{"formula": "InAlAg2Se4", "sg": "Pm", "case": "superlattice period 1 + 1", "xc": "DFT (r2SCAN)", "average distance between In and its 4 nearest neighbours [Å]": 2.634, "average distance between Al and its 4 nearest neighbours [Å]": 2.443}
{"formula": "InAlK2Sb2", "sg": "P2/m", "case": "superlattice period 2 + 2", "xc": "hybrid DFT (HSE06)", "average distance between In and its 4 nearest neighbours [Å]": 2.894, "average distance between Al and its 4 nearest neighbours [Å]": 2.793}
{"formula": "PbInNi4La2", "sg": "P2/m", "case": "superlattice period 2 + 2", "xc": "DFT (r2SCAN)", "average distance between In and its 4 nearest neighbours [Å]": 2.673, "average distance between Pb and its 4 nearest neighbours [Å]": 2.708}
{"formula": "InAlCu2Br8", "sg": "C2", "case": "superlattice period 2 + 2", "xc": "hybrid DFT (HSE06)", "average distance between In and its 4 nearest neighbours [Å]": 2.530, "average distance between Al and its 4 nearest neighbours [Å]": 2.319}